Q: What does CAM-B3LYP give for Rb5Li6B11O22 (space group C2) (on the r2SCAN structure)?
A: The theoretical least direct gap is 9.32 eV.